First-principles data

* TlCuThSe3 (Cmcm): r2SCAN+rVV10 hole effective mass along the a axis 1.0 m₀, m*_h,b 1.3 m₀, hole mass parallel to the c-axis 3.7 m₀
* ZrIrPdGa (#119): r²SCAN N_4d(E_F) of Zr in states/(eV·Zr atom) 0.23, N_5d(E_F) of Ir in states/(eV·Ir atom) 0.13, N_4d(E_F) of Pd in states/(eV·Pd atom) 0.15, N_4s(E_F) of Ga in states/(eV·Ga atom) 0.012, N_4p(E_F) of Ga in states/(eV·Ga atom) 0.12
* LaIrIn (P-62m): r²SCAN bulk modulus 102 GPa
* Mg2SnVO6 (P1): r2SCAN+U ΔE_f -2.5 eV per atom
* Li₅Ce₅Si₄N₁₂ (#117): r²SCAN principal EFG component V_zz at the Si site -1.90 ×10²¹ V/m², η of the EFG at Si 0.27
* Mg₂Pt₄Cu₂B (#139): r²SCAN position of the reflectivity dip 630 nm, reflectance at the dip minimum 49 %
* Sc2Mn4Zn3C3 (C2/c): r²SCAN N_3d(E_F) of Sc in states/(eV·Sc atom) 0.70, N_3d(E_F) of Mn in states/(eV·Mn atom) 1.04, N_3d(E_F) of Zn in states/(eV·Zn atom) 0.015, N_2p(E_F) of C in states/(eV·C atom) 0.18
* MnCoAs₂ (#26): r²SCAN stiffness matrix element C44 91.4 GPa, stiffness matrix element C55 84.8 GPa, stiffness matrix element C66 52.6 GPa
* CoIr₂ (#189): r²SCAN max. atomic-sphere spin moment m_s 1.99 Bohr magnetons
* C₁₁H₁₁N₃O₃ (#4): r2SCAN+rVV10 number of 2p electrons per nitrogen atom in filled states 3.2, barycentre of the filled part of the N 2p band referenced to the valence band edge E_v -6.11 eV
* Ti₂GaN (#166): r²SCAN ΔE_f -1.3 eV per atom
* Sc2CoB6 (Pbam): r²SCAN principal EFG component V_zz at the Co site 3.52 ×10²¹ V/m², η of the EFG at Co 0.25, modulus of the cobalt nuclear quadrupole coupling e²Qq/h 35.7 MHz, max. NQR freq. (Co) 7.61 MHz